{"formula": "BiSeY", "sg": "P4/nmm, No. 129", "xc": "HSE06", "calculated electronic band gap [eV]": 0.0}
{"formula": "O24P5W4", "sg": "Cc, No. 9", "xc": "r²SCAN+U", "E_VBM − E_VBM(opposite spin) [eV]": 1.92, "opposite-spin conduction band edge above the CBM [eV]": 0.02}
{"formula": "CoNi5", "sg": "Cmmm, No. 65", "xc": "r2SCAN", "EFG tensor eigenvalue Vzz for Co [×10²¹ V/m²]": 2.52, "EFG asymmetry parameter η at the Co site": 0.42, "Co NQCC (absolute value) [MHz]": 25.6, "highest Co NQR frequency [MHz]": 5.39}
{"formula": "ZnNiTiO4", "sg": "P4122", "xc": "r²SCAN+U", "E_f [eV atom⁻¹]": -2.3}